First-principles data

Cd2C [Fm-3m]
functional: AM05
near-Fermi-level density of states (DOS, window half-width ≈ 0.2 eV): 0.121 states/eV per atom

Ti4CN3 [C2/m]
functional: LDA (VWN)
near-Fermi-level density of states (DOS, window half-width ≈ 0.2 eV): 0.380 states/eV per atom

Pd$_{2}$LaSi$_{2}$ [I4/mmm]
functional: DFT-LDA
near-Fermi-level density of states (DOS, window half-width ≈ 0.2 eV): 0.523 states/eV per atom

Cu$_{2}$BC$_{2}$ [I4/mmm], on the lattice of Li2BC2
functional: DFT (PBE)
near-Fermi-level density of states (DOS, window half-width ≈ 0.2 eV): 0.342 states/eV per atom

VZrHf$_{2}$Si$_{4}$ [Pmmm], at 12 GPa
functional: r2SCAN meta-GGA
near-Fermi-level density of states (DOS, window half-width ≈ 0.2 eV): 0.509 states/eV per atom

Hf$_{2}$Pd [Fm$\bar{3}$m]
functional: DFT (PBE)
near-Fermi-level density of states (DOS, window half-width ≈ 0.2 eV): 1.529 states/eV per atom
average Fermi velocity: 2.929 10⁵ m/s

In$_{3}$NiPd [P3m1], +1.5% uniaxial strain along [11-20], other dimensions held
functional: DFT (PBEsol)
near-Fermi-level density of states (DOS, window half-width ≈ 0.2 eV): 0.315 states/eV per atom
elastic strain energy: 1.978 meV/atom
uniaxial tensile stress (negative in compression): 2.289 GPa

Cd$_{4}$Au [Ccce]
functional: DFT (PBE)
remark: doubtful
near-Fermi-level density of states (DOS, window half-width ≈ 0.2 eV): 0.323 states/eV per atom